Simulation summary

Rh (space group Fm-3m), in uniaxial strain normal to (110), lateral lattice held; RPBE (remark: past the first instability in r2SCAN); true tensile stress (at 48% tensile strain) 30.4 GPa; true tensile stress (at 51% tensile strain) 30.3 GPa; true tensile stress (at 54% tensile strain) 30.0 GPa; true tensile stress (at 57% tensile strain) 29.5 GPa
cubic FeAl (space group Pm-3m, no. 221), in tension along [110], other stresses relaxed; RPBE (remark: past the first instability in r2SCAN); true tensile stress (at 7.5% tensile strain) 17.1 GPa; true tensile stress (at 10% tensile strain) 21.4 GPa; true tensile stress (at 12.5% tensile strain) 24.8 GPa; true tensile stress (at 15% tensile strain) 27.7 GPa; true tensile stress (at 17.5% tensile strain) 29.9 GPa; true tensile stress (at 20% tensile strain) 31.5 GPa
Mo (space group Im-3m), ordered alloy with Te on 1 of 16 Mo sites, neutral Mo15Te cell of symmetry Pm-3m, in tension along [100], other stresses relaxed; DFT-r2SCAN; true tensile stress (at 1% tensile strain) 3.01 GPa; true tensile stress (at 2.5% tensile strain) 7.12 GPa; true tensile stress (at 5% tensile strain) 13.2 GPa; true tensile stress (at 7.5% tensile strain) 18.2 GPa; true tensile stress (at 10% tensile strain) 21.7 GPa; true tensile stress (at 12.5% tensile strain) 23.6 GPa
cubic CdTe (space group F-43m, no. 216), in uniaxial strain normal to (111), lateral lattice held; DFT-PBEsol; true tensile stress (at 1.2% tensile strain) 0.80 GPa; true tensile stress (at 3% tensile strain) 1.96 GPa; true tensile stress (at 6% tensile strain) 3.70 GPa; true tensile stress (at 9% tensile strain) 5.15 GPa; true tensile stress (at 12% tensile strain) 6.14 GPa; true tensile stress (at 14.2% tensile strain) 6.43 GPa